Calculated properties

| crystal | space group | case | method | remark | result |
|---|---|---|---|---|---|
| rhombohedral In2Ga5PAs6 | R3m, no. 160 | neutral V(In) defect (site 2 of 2), supercell of 42 atoms | MS-PBEl | doubtful: the moment doesn't fit the electron count, so bands are partly filled on this k-mesh | total magnetization of the cell 0.775 μ_B; maximum spin magnetic moment on a single atom 0.181 μ_B |
| orthorhombic In4NP3 | Pmm2, no. 25 | neutral V(N) defect, supercell of 32 atoms | r2SCAN meta-GGA | doubtful: the moment doesn't fit the electron count, so bands are partly filled on this k-mesh | total magnetization of the cell 0.843 μ_B; maximum spin magnetic moment on a single atom 0.047 μ_B |
| W3VS4Se4 | P3m1 | neutral W vacancy (next to 6 Se), 36-atom cell | HSE12 | - | total magnetization of the cell 3.786 μ_B; maximum spin magnetic moment on a single atom 1.203 μ_B |
| rhombohedral CaI2 | R-3m, no. 166 | S(I) defect, 1 in every 24 substituted | r2SCAN meta-GGA | - | total magnetization of the cell 1 μ_B |